Computed values

crystal & symmetry & system & functional & formation energy from the elements [eV per atom] & observed \\
\hline
MnCoIrGe & P42/mmc, #131 & - & DFT-r2SCAN & -0.31 & - \\
ScPtGe & P63/mmc & - & DFT-r2SCAN & -1.09 & - \\
FeNiAs2 & Pmn21 & - & DFT-r2SCAN & -0.17 & - \\
LiAlSi2N4 & Pc, #7 & - & DFT-r2SCAN & -1.40 & - \\
CuCd2GaSe4 & I-42m, #121 & - & r²SCANh & -0.70 & - \\
B2 potassium iodide & - & - & DFT-r2SCAN & -1.65 & KI (NaCl type, Fm-3m): formation enthalpy = -78.3 kcal/mol (298 K) \\
ThCo2B2 & Fddd & - & DFT-r2SCAN & -0.44 & - \\
Mn6PtAu2 & I4/mmm & - & DFT-r2SCAN & -0.41 & - \\
KBiO2 & C2/c, #15 & - & DFT-HSE06 & -1.32 & - \\
BaSrAsI & R3m, #160 & - & DFT-r2SCAN & -1.73 & - \\
TlCuTe & P4/nmm, #129 & - & DFT-PBE & -0.13 & - \\
V12S7 & P-6 & - & DFT-PBE & -0.67 & - \\
LaPd2Ga3 & P6/mmm, #191 & - & DFT-r2SCAN & -0.80 & - \\
TlZn4AsSe4 & Imm2 & - & r²SCAN+rVV10 & -0.60 & - \\
ordered VSe0.25S0.75 & P-6m2, #187 & - & DFT-r2SCAN & -1.24 & - \\
Li2CaSc2O5 & Cm & - & DFT-HSE06 & -3.06 & - \\
BaSr2Ca4Hg & P4/mmm, #123 & - & DFT-r2SCAN & -0.13 & - \\
SrIrF7 & C2/m, #12 & - & DFT-r2SCAN & -2.53 & - \\
MgFeBeH6 & P4/n, #85 & - & DFT-r2SCAN & -0.10 & - \\
matlockite-type barium fluorochloride & P4/nmm, #129 & - & DFT-r2SCAN & -3.64 & - \\
HgPt2I6 & P21/c & no spin & r²SCAN+rVV10 & -0.18 & - \\
NiFeVO4 & Pnma, #62 & - & r²SCAN+U & -1.79 & - \\
Fe4TlSb12 skutterudite & - & - & DFT-r2SCAN & 0.04 & - \\
Mg2HfTiO6 & R3 & - & DFT-r2SCAN & -3.35 & - \\